Crystal & Space group & Case & Method & Remark & Result \\
\hline
AsGeNi$_2$Sr & I4mm & - & DFT-PBEsol & - & mean atomic volume 17.2 Å^3/atom \\
Nb3Sb2Te5 & I-43m & - & r²SCAN+D4 & - & calculated band gap E$_g$ 1.06 eV \\
CdO$_6$Sr$_2$Te & C2/m & - & G0W0@r²SCAN (with r²SCAN's spin-orbit coupling added) & - & minimum vertical band gap from one-shot GW with spin-orbit coupling 4.08 eV; calculated G0W0+SOC direct–fundamental gap difference 0.02 eV \\
CLiNS & Pnma & - & DFT-HSE06 & - & calculated direct gap E$_g$^dir 4.98 eV \\
CaHg$_8$ intermetallic & I4/mmm & - & DFT-r2SCAN & - & mean atomic volume 25.2 Å^3/atom \\
scandium nitride Sc$_3$N$_2$ & R$\bar{3}$m & - & DFT-r2SCAN & - & max. atomic moment 0.12 μ_B; spontaneous magnetization 0.00 T; magnitude of the spin polarisation P at the Fermi energy 0.00 %; energy advantage of parallel spin alignment over the best alternative arrangement -36.6 meV per magnetic atom \\
CuGd$_2$O$_{14}$S$_2$Te$_2$ & P$\bar{1}$ & - & r²SCAN+U & the magnetic order is undecided & spontaneous magnetization 0.61 T; energy advantage of parallel spin alignment over the best alternative arrangement -1 meV per magnetic atom \\
Cu2ZrSn & P63/mmc & (11-20) surface & DFT-r2SCAN & - & WF 4.63 eV \\